DFT results

Y$_{4}$Pd$_{2}$Ga$_{5}$ [P2/m]
functional: r²SCAN
bandwidth of hyperbolic dispersion: 0.00 eV
avg. Im ε$_{inter}$ for λ from 800 to 2500 nm: 42

LaZnTl [P63/mmc]
functional: r²SCAN
bandwidth of hyperbolic dispersion: 0.00 eV
avg. Im ε$_{inter}$ for λ from 800 to 2500 nm: 37

SrGa$_{2}$Si$_{2}$ [P-3m1]
functional: r²SCAN
bandwidth of hyperbolic dispersion: 0.08 eV
avg. Im ε$_{inter}$ for λ from 800 to 2500 nm: 7.1

TaNb4Pt [P21/m]
functional: r²SCAN
bandwidth of hyperbolic dispersion: 0.00 eV
avg. Im ε$_{inter}$ for λ from 800 to 2500 nm: 69

La$_{2}$NiZn [P2$_{1}$/m]
functional: r²SCAN
bandwidth of hyperbolic dispersion: 0.00 eV
avg. Im ε$_{inter}$ for λ from 800 to 2500 nm: 45

Ni$_{7}$ZnAs$_{2}$ [I4/mmm]
functional: r²SCAN
bandwidth of hyperbolic dispersion: 0.00 eV
avg. Im ε$_{inter}$ for λ from 800 to 2500 nm: 44

AgTi$_{4}$S$_{8}$ [C2/m]
functional: r²SCAN
bandwidth of hyperbolic dispersion: 0.08 eV
avg. Im ε$_{inter}$ for λ from 800 to 2500 nm: 6.4

Ba$_{3}$Au$_{2}$Sn$_{7}$ [Cmmm]
functional: r²SCAN
bandwidth of hyperbolic dispersion: 0.00 eV
avg. Im ε$_{inter}$ for λ from 800 to 2500 nm: 44